Calculated properties

Q: What does DFT-PBEsol give for Al3BAs3Sb (No. 38) (-2% uniaxial strain along [001])?
A: The volume is 21.6 Å³ per atom.

Q: What does DFT-PBEsol give for TiWO4 (No. 109)?
A: The volume is 10.8 Å³ per atom.

Task: estimate the DFT-HSE06 result for Al4NiPtAgCo (No. 47) (remark: doubtful: it relaxed to a cell whose proportions differ from the given one's by over 8%).
Answer: volume 13.5 Å³ per atom

Q: What does DFT-PBEsol give for MnLi2Cl4 (No. 121) (+2.4% biaxial strain in the (001) plane)?
A: The volume is 23.7 Å³ per atom.

Q: What does DFT-r2SCAN give for Ni3Nb5 (No. 123)?
A: The volume is 15.0 Å³ per atom.

Task: estimate the HSE06+D3(BJ) result for C16H12N8Se2 (No. 2) (remark: doubtful: the cell isn't fully relaxed).
Answer: volume 10.5 Å³ per atom

Task: estimate the DFT-PBEsol result for Zn2HgCd2Te5 (No. 160).
Answer: volume 31.7 Å³ per atom

Task: estimate the DFT-r2SCAN result for Co5Ir (No. 189).
Answer: volume 11.4 Å³ per atom